Within LAK on r2SCAN geometries, an O atom (bonded to 2 In and 1 Ga; 2.82 Å from the defect) at interstitial H (charge +1; as a hydroxyl; nearest metals In at 2.6 Å, In at 2.8 Å, In at 2.9 Å, In at 3.0 Å and Ga at 3.1 Å) in amorphous In-Ga-Zn oxide (In:Ga:Zn = 2:2:1) (remark: such values missed their lab check; a learned potential made the glass) is found to have an oxygen-17 quadrupolar coupling C_Q of 4.47 MHz.

An O atom (bonded to 1 In and 2 Ga at 1.79 to 2.08 Å) in reduced-density amorphous InGaZnO4 (ρ = 4.75 g cm⁻³) (non-defective cell, melt-quench realization 4) was studied in r2SCAN with semicore states (remark: such values missed their lab check; a learned potential made the glass), where its oxygen-17 quadrupolar coupling C_Q equals 5.56 MHz.